Hf$_3$Zr$_3$TaN$_8$ (R$\bar{3}$m, No. 166), neutral zirconium-site vacancy, pure-element reservoirs, 30-atom supercell by MACE-MPA-0 (machine-learned potential) → formation energy 2.56 eV
Ti$_3$Si$_2$ (P4/mbm, No. 127), neutral nitrogen in an interstitial position, in the titanium-rich limit, using a cell of 30 atoms by DFT (LDA) (remark: doubtful: it includes the strain energy of another functional's geometry) → formation energy -3.39 eV
Ga$_3$AlP$_2$Sb$_2$ (C2, No. 5), neutral antimony-site vacancy, pure-element reservoirs, 32-atom supercell by MS0 (remark: doubtful: it includes the strain energy of another functional's geometry) → formation energy 3.26 eV
Sc$_3$InAl$_2$N$_6$ (P2/m, No. 10), neutral aluminum on the scandium site (site 1 of 2), pure-element reservoirs, 24-atom supercell by LAK (remark: doubtful: it includes the strain energy of another functional's geometry) → formation energy 1.43 eV
Ir3Co (Pmmm), neutral Ir vacancy (next to 2 Co and 10 Ir), 32-atom cell, Ir-rich by r2SCAN+rVV10 (remark: doubtful: it includes the strain energy of another functional's geometry) → formation energy 2.24 eV
MgIr$_4$Zn$_2$Ga (P4/mmm, No. 123), neutral zinc-site vacancy (site 1 of 2), pure-element reservoirs, 32-atom supercell by DFT (r2SCAN) → formation energy 2.89 eV
Sr3SbBr3 (Pm-3m), neutral Sb vacancy, 28-atom cell, from the pure elements by MACE-MPA-0+D3(BJ) (machine-learned potential) → formation energy 3.14 eV
MgHf$_4$S$_8$ (C2/m, No. 12), neutral hafnium-site vacancy (site 2 of 2), pure-element reservoirs, 26-atom supercell by AM05 (remark: doubtful: it includes the strain energy of another functional's geometry) → formation energy 3.63 eV